DFT results

PBEsol + Boltzmann transport gives Al-terminated CsCl-type NiAl(100) roughened by a half-monolayer strip of its own atoms between two straight steps (inter-step distance around 14.3 Å, slab cross-section 82 Å²) (remark: the same calculation in r2SCAN missed its lab check on pure metals) a diffuse scattering fraction 1 - p (0 for specular scattering) of 0.512, an excess resistivity × film thickness per surface, thick-film limit, mean over current directions of 5.87 μΩ cm nm, a thickness times the resistivity added by one surface of a thick film, for [010] current running along the steps of 4.71 μΩ cm nm and an excess resistivity–thickness product per surface in the thick-film limit, with current along [001] normal to the step edges of 7.04 μΩ cm nm. LAK + Boltzmann transport gives hcp Ru(10-10) with one adsorbed Ru atom per cell (terminated with the top layer 0.78 Å above the second layer, surface cell area 92 Å²) (remark: the same calculation in r2SCAN missed its lab check) a diffuse scattering fraction 1 - p (0 for specular scattering) of 0.664, an excess resistivity × film thickness per surface, thick-film limit, mean over current directions of 4.49 μΩ cm nm, a one surface's contribution to (ρ − ρ0)d in a thick film with current along [1-210] of 5.51 μΩ cm nm, a one surface's contribution to (ρ − ρ0)d in a thick film with current along [0001] of 3.46 μΩ cm nm, a σ_diff per defect of 19.1 Å² and a resistivity-thickness product increment from surface defects, per unit areal density (1 nm⁻²), referenced to the clean surface of 1.29 μΩ cm nm.